Computed values

CCSD(T)//PBE0-D3(BJ) run on the gas-phase reaction [AlCl2(SH)]2 → 2 AlCl2(SH) (remark: not checked against measurements) finished: ΔH_diss at 298 K = 163.8 kJ mol⁻¹
HSE run on beta-Ga2O3 (C2/m), Na on Ga's site, on the 4i site with 6 O neighbours at a mean 1.99 Å (remark: the host's gap may be too narrow) finished: (3+/+) CTL above the VBM = 0.35 eV, (3+/+) CTL below the CBM = 3.88 eV, (+/-) CTL above the VBM = 0.75 eV, (+/-) CTL below the CBM = 3.47 eV, (-/2-) CTL above the VBM = 1.45 eV, (-/2-) CTL below the CBM = 2.78 eV
r²SCAN+rVV10 run on bare anatase TiO2(101), ligand transfer O* + NbF5 → O-NbF4* + F*, which hands F to a top Ti atom (originally bonded to 5 O), 1.55 nm² cell finished: d(F–Ti) of the new bond in the product = 1.79 Å, d(Nb–O) of the new bond in the product = 1.78 Å
LDA run on wurtzite AlN with Mg on 8.33% of the cation sites and Sn on 8.33% of the cation sites, stress-free, one quasi-random Al40Mg4Sn4N48 cell, single domain (remark: the same calculation in r2SCAN+rVV10 missed its lab check) finished: piezoelectric strain constant d33 = 7.5 pm/V, piezoelectric strain constant d31 = -3.1 pm/V, piezoelectric strain constant d15 = -3.9 pm/V, effective piezoelectric coefficient d33,f of a clamped film along c = 5.40 pm/V
r²SCAN run on amorphous InGaZnO4 quenched at 270 K/ps, O atom (bonded to 3 In and 1 Zn; 2.96 Å from the defect) at an O vacancy holding one H (charge +1; as H on metal; the missing O was bonded to 1 In, 1 Ga and 1 Zn; nearest metals Ga at 1.8 Å, Zn at 1.9 Å, In at 2.2 Å, Zn at 3.2 Å and Ga at 3.2 Å) (remark: not checked against measurements; a learned potential made the glass; without the cell's charged background, about 0.2 eV higher per unit of positive charge; with the core hole its sign may differ) finished: initial-state O 1s binding energy relative to the average for oxygen in the defect-free film = -0.38 eV, initial-state O 1s core-level shift (CLS) from the same atom's binding energy in the pristine structure = 0.14 eV
r²SCAN run on α-TeO2, interstitial Na (Na_i) finished: QTAIM charge of the Na atom with the defect in the +1 charge state = 0.85 e
r²SCAN run on w-AlN, complex of an Al vacancy and interstitial H (V_Al–H_i), charge -2, atom: N with 1 H at 1.04 Å and 3 Al at 1.88 to 1.90 Å, 1.0 Å from the defect finished: N Bader charge q (ground state) = -2.10 e, Bader charge difference Δq of N (defective minus pristine crystal) = 0.30 e
HSE06 on r²SCAN geometries run on amorphous indium gallium zinc oxide with an atomic ratio of In:Ga:Zn = 1:1:2, O atom (bonded to 2 In and 2 Zn; 2.96 Å from the defect) at an O vacancy holding one H (charge +1; as H on metal; the missing O was bonded to 2 In and 2 Zn; nearest metals Zn at 1.8 Å, In at 2.1 Å, In at 2.3 Å, Zn at 2.5 Å and In at 3.1 Å) (remark: such values missed their lab check; a learned potential made the glass) finished: ¹⁷O C_Q = -4.12 MHz
r²SCAN-D4//ωB97X-D3(BJ) run on dissociative electron attachment to gas-phase GeHCl2 yielding H⁻ and GeCl2 (remark: not checked against measurements) finished: thermochemical threshold at 0 K = 0.72 eV
transition-state theory on RPBE with r²SCAN+rVV10's prefactor run on a single Rh adatom at a B step (with a triangular microfacet) of Cu(111) (remark: the same calculation in r2SCAN+rVV10 missed its lab check on barriers; the adatom is metastable, as it's lower once it enters or rearranges the surface; only a scale, as the barrier is under 3 kT) finished: single-path rate of terrace migration by hopping at 25 °C = 1.9e+11 s⁻¹, single-path rate of terrace migration by hopping at 100 °C = 3.1e+11 s⁻¹, single-path rate of terrace migration by hopping at 250 °C = 5.4e+11 s⁻¹, single-path rate of terrace migration by hopping at 400 °C = 7.3e+11 s⁻¹
transition-state theory on optB88-vdW//r²SCAN+rVV10 run on bare W(110), reaction Hf(NMe2)4 → Hf(NMe2)3* + NMe2* (Hf(NMe2)4 = tetrakis(dimethylamido)hafnium) at a full inhibitor layer of ethanethiol (bound by EtSH → C2H5S* + ½ H2; 6.1 per nm²), 1.48 nm² cell, gas at 10 Pa (remark: not checked against measurements; from a constrained structure, not a true saddle; the final products' energy is unknown; the inhibitors move aside, over an unknown barrier; with estimated vibrations) finished: log10 of the site-normalised net rate (s⁻¹) at 150 °C, parallel reactions not considered = -47.3, log10 of the site-normalised net rate (s⁻¹) at 250 °C, parallel reactions not considered = -39.6, log10 of the site-normalised net rate (s⁻¹) at 350 °C, parallel reactions not considered = -34.4
PBE0-D3(BJ) run on gas-phase reaction BF3 + H2S → BF2(SH) + HF (remark: not checked against measurements; the barrier from the reactants' complex may be much higher) finished: ΔH^‡ at 298 K for one step, referenced to isolated reactants = 106.0 kJ mol⁻¹, Eyring activation entropy of one step at 298 K and 1 bar, with separated reactants as reference = -143 J/(mol K)
B2GP-PLYP-D3(BJ)//ωB97X-D3(BJ) run on the gas-phase dissociative electron attachment e⁻ + CClBr2I → CClBr2⁻ + I (remark: not checked against measurements) finished: thermochemical threshold at 0 K = -0.50 eV
r²SCAN+rVV10 run on amorphous Al2O3 with 7.2 OH per nm², reaction O-H* + HfCpCl3 → O-HfCl3* + CpH (HfCpCl3 = trichloro(cyclopentadienyl)hafnium), 1.11 nm² cell (remark: this method missed its lab check on barriers; a higher saddle may lie on the way; one patch of a glass that a learned potential made; other bonds change too; the slab has a lower form) finished: energy of the transition state with respect to the separated reactants = -0.72 eV
r²SCAN+rVV10 run on one Sn atom on free-standing graphene with a divacancy whose 4 rim atoms are alternately substituted by N and O, at its final position after adsorption (remark: this method missed its lab check) finished: perpendicular distance from the mid-plane of the sheet = 1.31 Å
CCSD(T)//ωB97X-D3(BJ) run on gas-phase dissociative ionization e⁻ + AsCl2(SMe) → AsCl2 + SMe⁺ + 2 e⁻ (remark: not checked against measurements) finished: thermochemical threshold at 0 K = 11.71 eV
ωB97M-V/SMD//B3LYP-D4 run on intermediate of the aqueous In(OH)2(H2O)-PH2 + OH⁻ reaction (In–P cleavage, InP cluster model), 3 further explicit waters, etchant at 1 mol/L, hydrolysis; at this point: with the bond broken and no new group other than water on the metal finished: WBI(In–P_leaving) = 0.08, intrinsic atomic orbital (IAO) charge on the In center = 1.60 e, net atomic charge of the leaving P from IAO population analysis = -0.67 e
rev-vdW-DF2 run on the transition state for diffusion of C into the Ir(100) surface, 1.7 C atoms/nm², between its most stable site on the surface and that up to 2.15 Å deep (remark: the real surface reconstructs, unlike this one) finished: maximum atomic displacement d_max in the host = 1.13 Å, energy penalty for host lattice deformation = 2.17 eV
harmonic transition-state theory on optB88-vdW//rev-vdW-DF2 run on dissociation of adsorbed CH3NH2 into adsorbed CH3 and NH2 on the Si-terminated CoSi2(111) surface (remark: the same calculation in rev-vdW-DF2 missed its lab check on barriers) finished: log10 of the forward rate coefficient in s⁻¹ at 200 °C = -4.0, log10 of the forward rate coefficient in s⁻¹ at 300 °C = -0.8, log10 of the forward rate coefficient in s⁻¹ at 400 °C = 1.5, log10 of the site-normalized backward rate constant in s⁻¹ at unit coverages, 300 °C = -6.7, reactive sticking coefficient at 300 °C (log10) = -8.0
RPBE on r²SCAN+rVV10 geometries run on one Rh atom on free-standing graphene with a divacancy whose 4 rim atoms are replaced by O (remark: the same calculation in r2SCAN+rVV10 missed its lab check) finished: E_ads at the most favorable site, referenced to the isolated atom, positive for binding = 1.23 eV, E_TS (through-sheet penetration, free atom = 0) = -0.08 eV, energy at the most stable site relative to an adatom on the pristine sheet = -0.32 eV, transition-state energy for passing through the sheet, relative to an adatom on the pristine sheet = 0.83 eV
r²SCAN+rVV10 run on pseudomorphic Zn overlayer on TiN(111) with a complete O layer occupying the next N lattice sites, 2 ML (remark: an idealized termination) finished: electronic work function (EWF) = 4.58 eV, nearest-neighbour distance between first-layer atoms and substrate O atoms = 2.03 Å, average Bader charge of the first-layer atoms = 0.26 e, magnitude of the topmost atomic layer's Hirshfeld magnetic moment per atom (spin only) = 0.00 μ_B
B2GP-PLYP-D3(BJ)//ωB97X-D3(BJ) run on gas-phase dissociation RhCp(C2H4) → RhCp + C2H4 (remark: not checked against measurements) finished: BDE at 0 K = 2.13 eV
B3LYP-D4/C-PCM run on aqueous cleavage of the Si-O bond of Si(CH3)3-OSi(OH)3 (a cluster model of a silylated oxide or low-k film) by water (helped by acetic acid), extra explicit H2O: 3, etchant: 1 mol/L, pathway: direct, no adduct (remark: this method missed its lab check) finished: G(top) − G(bottom) at 25 °C for the two points that set the ωB97M-V barrier = 93.6 kJ mol⁻¹
CCSD(T)//ωB97X-D3(BJ) run on gaseous SF3Br, name: bromotrifluorosulfur (remark: not checked against measurements) finished: ionization energy without geometry relaxation = 11.82 eV, electron affinity at the fixed neutral geometry = 0.95 eV, adiabatic EA = 2.41 eV, vertical electron detachment energy of the anion = 3.63 eV
LDA run on P21/c ZrO2 with 6.25% of the cations replaced by Si and 6.25% by Sn, σ = 0, single SQS configuration, Zr28Si2Sn2O64 (remark: not checked against measurements; a more distorted form of the stress-free monoclinic phase is lower) finished: ⟨ε_∞⟩ = 5.16
a collision-limit estimate on r²SCAN-D4//PBE0-D3(BJ) run on gas-phase reaction [ScBr3]2 → 2 ScBr3 (remark: not checked against measurements) finished: log10 of the upper limit to the high-pressure-limit rate constant (s⁻¹) at 200 °C = -1.8, log10 of the upper limit to the high-pressure-limit rate constant (s⁻¹) at 300 °C = 1.9, log10 of the upper limit to the high-pressure-limit rate constant (s⁻¹) at 400 °C = 4.4
rev-vdW-DF2 run on hexafluorobutadiene adsorbed on bare Rh(111), adsorbed without dissociation, 1.01/nm² finished: shortest C-Rh bond length between adsorbate and surface = 2.04 Å
CCSD(T)//ωB97X-D3(BJ) run on gaseous WF3(NH2), name: amidotrifluorotungsten (remark: not checked against measurements) finished: ionization energy without geometry relaxation = 8.98 eV, first adiabatic ionization energy = 7.90 eV, electron affinity at the fixed neutral geometry = 1.05 eV, adiabatic EA = 1.41 eV, vertical electron detachment energy of the anion = 1.80 eV
r²SCAN+rVV10 run on one Mo atom on defect-free freestanding single-layer 1T-PtS2, at the transition state for crossing the sheet finished: perpendicular distance from the mid-plane of the sheet = 2.53 Å, Bader charge of Mo = 1.08 e, Mo magnetic moment (Hirshfeld) = 1.02 μ_B, total magnetisation = 2 μ_B, nearest-neighbour Mo–S distance = 2.25 Å, nearest-neighbour Mo–Pt distance = 2.88 Å
r²SCAN run on IrAl (Pm-3m, no. 221), isolated 0.64 nm thick (110) slab, slab of 3 atomic layers, ordered F adlayer (7.9 atoms/nm²) on the top surface, 300 K, transport along [001], projected onto atomic spheres finished: ballistic conductance projected onto the F adsorbate, normalized to the total = 2.0 %, proportion of the total ballistic conductance G_bal on the Al and Ir atoms of plane 1 from the top = 31.3 %, proportion of the total ballistic conductance G_bal on the Al and Ir atoms of plane 2 from the top = 29.1 %, proportion of the total ballistic conductance G_bal on the Al and Ir atoms of plane 3 from the top = 37.6 %
r²SCAN+rVV10//rev-vdW-DF2 run on CH2NH2(ads) on hex. MoSi2(10-11) (Si-term.) (remark: the same calculation in rev-vdW-DF2 missed its lab check; the surface itself rearranges) finished: E_form (ref. CH4(g), NH3(g), H2(g)) = 0.21 eV
unimolecular rate theory on ωB97M(2)//PBE0-D3(BJ) run on gaseous ZnI2, 10 Pa in a N2 background of 100 Pa (remark: the same calculation in ωB97M-V missed its lab check on main-group rates) finished: upper-limit log10 k_tot (k_tot in s⁻¹), single-step unimolecular dissociation, all channels, 100 °C = -32.0, upper-limit log10 k_tot (k_tot in s⁻¹), single-step unimolecular dissociation, all channels, 200 °C = -23.1, upper-limit log10 k_tot (k_tot in s⁻¹), single-step unimolecular dissociation, all channels, 300 °C = -17.3, upper-limit log10 k_tot (k_tot in s⁻¹), single-step unimolecular dissociation, all channels, 400 °C = -13.2